First-principles data

- BN (F4̄3m, cubic), vacancy-C pair (V_{B}–C_{N}), -2 charge state, C_3v configuration: PBEsol at r2SCAN's lattice average distance between the defect C atom and 3 neighboring B atoms 1.556 Å